First-principles data

HfO2:Na (Pca2₁, 6.25% cation-site substitution, 4.69% of O sites vacant for charge balance), zero stress, single Hf30Na2O61 SQS, single domain, axis 1 ∥ long axis, axis 3 ∥ P (fluorite reference)
functional: r²SCAN+rVV10
remark: not checked against measurements
piezoelectric constant e31: 1.02 C/m²
piezoelectric constant e32: -1.00 C/m²
piezoelectric constant e15: 0.26 C/m²
piezoelectric constant e24: 0.83 C/m²

parallel-plate capacitor of wurtzite-type Al0.67Sc0.33N(0001) with both Pt(111) plates grounded, film 8 cation layers thick, zigzag-chain ordering of the rarer cation, fcc Pt coherently strained to the film, abrupt monodomain model, top electrode's interface-facing metal layer fully substituted by Al, P pointing toward the bottom interface
functional: r²SCAN+rVV10
remark: not checked against measurements; an electrode reconstructed
out-of-plane electric field in the film (negative if it opposes the polarization): 0.2 MV/cm

InGaZnO4 in a low-density amorphous state at 4.75 g/cm³, In atom (bonded to 3 O and 1 H; to 4 O without the defect; 1.87 Å from the defect) at an O vacancy with one H 4.3 Å away (charge +1; as H on metal; the missing O was bonded to 2 In and 1 Ga; the metals nearest to the vacant site are Ga at 1.9 Å, In at 2.4 Å, In at 2.9 Å, Zn at 3.3 Å and Zn at 4.0 Å)
functional: r2SCAN
remark: such values missed their lab check, which had only other elements; a learned potential made the glass
quadrupole coupling C_Q of ¹¹⁵In: 330 MHz
field-gradient asymmetry η: 0.53

Ni(111) without adsorbates, recoil ejection of Ni from the surface, outward normal recoil of the highest atom, an Ni with 9 Ni-Ni surface bonds, cell area 0.62 nm², 0 K
functional: r²SCAN+rVV10 on r²SCAN geometries
remark: the same calculation in r2SCAN missed its lab check on differences between elements' cohesive energies
frozen-atom removal energy (to take neutral Ni far away with every atom frozen): 6.18 eV

ScF3(100), fivefold site, ligand transfer F* + HBr → Br* + HF, which hands Br to a top Sc atom (originally bonded to 5 F), 1.62 nm² supercell
functional: HSE06-D3(BJ)//r²SCAN+rVV10
remark: r2SCAN+rVV10 missed its lab check on barriers; a higher saddle may lie on the way; a lower path may exist; a more strongly bound state lies off this path; the saddle covers only a later part of the step; the saddle may be that of another motion
overall barrier (largest rise from any state to a later one, desorption included): 0.89 eV

substrate-free Hf0.5Zr0.5O2 film with a thickness of 6 cation layers, cut parallel to the (100) plane of the polar Pca21 crystal, c-axis polarization, plane-by-plane Hf/Zr alternation, top and bottom each with 1 NH in place of O per 26 Å² cell
functional: PBEsol on r²SCAN+rVV10 geometries
remark: not checked against measurements; the bare film is only metastable
energy change from the bare film (per O replaced by NH, taking up NH3 and giving off H2O, negative if favorable): 1.004 eV

amorphous In-Ga-Zn oxide (In:Ga:Zn = 1:3:2), H atom (neighbours Ga at 1.61 Å (which has 3 O), Zn at 1.84 Å (4 O); nearest O at 2.51 and 2.65 Å) at an O vacancy holding one H (charge +1; as H on metal; the missing O was bonded to 2 Ga and 2 Zn; nearest metals Zn at 1.7 Å, Ga at 1.9 Å, Ga at 2.3 Å, Zn at 2.4 Å and Ga at 3.4 Å)
functional: r2SCAN
remark: such values missed their lab check, which had only other elements; a learned potential made the glass
quadrupole coupling C_Q of ²H: 0.072 MHz
field-gradient asymmetry η: 0.30

F⁻-induced Si–O bond scission in the SiGe model cluster SiH2(GeH3)-OH in water, explicit solvation by 3 further H2O, 1 mol dm⁻³ etchant, by an associative mechanism
functional: ωB97M-V/C-PCM//B3LYP-D4
remark: this method missed its lab check; the change with temperature is unreliable; rough, as its top isn't a saddle
log10 of the Eyring rate per bond in s⁻¹ (80 °C, 1 mol/L of etchant): -1.9